With r²SCAN, we obtain for SrMg2GaGe (I4mm) a ρ × λ (worst axis) of 40.8 ×10⁻¹⁶ Ω m².
Calculations on CuAu (C2/m) with r²SCAN yield a ρ × λ (worst axis) of 11.5 ×10⁻¹⁶ Ω m².
With r²SCAN, we obtain for Sc<sub>5</sub>WRu<sub>6</sub> (Cmmm) a ρ × λ (worst axis) of 13.0 ×10⁻¹⁶ Ω m².
Calculations on ScIrGa<sub>4</sub> (Cmcm) with r²SCAN yield a ρ × λ (worst axis) of 27.1 ×10⁻¹⁶ Ω m².
Calculations on Mg<sub>5</sub>Si<sub>3</sub> (I4/mcm) with r²SCAN yield a ρ × λ (worst axis) of 44.2 ×10⁻¹⁶ Ω m².
With r²SCAN, we obtain for LaCuP<sub>2</sub> (Fmm2) a ρ × λ (worst axis) of 311 ×10⁻¹⁶ Ω m².
Calculations on beta-CeIr<sub>2</sub>Si<sub>2</sub> with r²SCAN yield a ρ × λ (worst axis) of 150 ×10⁻¹⁶ Ω m².
With r²SCAN, we obtain for Ti<sub>2</sub>Ta<sub>4</sub>V (P-1) a ρ × λ (worst axis) of 14.4 ×10⁻¹⁶ Ω m².